Computed values

With r2SCAN+U, we obtain for silver manganese fluoride (AgMnF6) (No. 13) (remark: the magnetic order is undecided) a total magnetic moment per atom of 0.38 μB/atom. Calculations on Fr4TlIBr4 (No. 99) with r2SCAN+rVV10 yield a calculated VBM–CBM gap of 2.76 eV. With r2SCAN+U, we obtain for scandium chromium fluoride (ScCrF6) (No. 155) a heat of formation of -3.66 eV/atom. Calculations on EuLuO2(OH)2 (No. 11) with the free ion's multiplets yield a μ_eff (free f ion, 300 K) of 3.1 Bohr magnetons. With r²SCAN, we obtain for Ag(HF2)F2 (C2/m) a calculated VBM–CBM gap of 1.09 eV. With HSE, we obtain for zinc aluminum telluride (ZnAl2Te4) (No. 82) a calculated smallest direct band-gap energy Eg,dir of 2.57 eV. Calculations on lithium iridium oxide (Li4IrO5) (No. 87) with GGA-PBE yield a total magnetic moment per atom of 0.00 μB/atom. With r2SCAN+U, we obtain for nickel indium fluoride (NiInF4) (No. 38) a heat of formation of -2.29 eV/atom. Calculations on gallium iodide (GaI3) (No. 63) with r2SCAN+D4 yield a total magnetic moment per atom of 0.00 μB/atom. Calculations on lead scandium protactinium oxide (Pb2ScPaO6) (No. 146) with HSE yield a calculated VBM–CBM gap of 3.82 eV. Calculations on sodium copper hafnium sulfide (NaCuHfS3) (No. 63) with HSEsol yield a V/N of 18.9 Å³ per atom. With HSE, we obtain for BeCO3 (No. 176) a calculated VBM–CBM gap of 5.80 eV.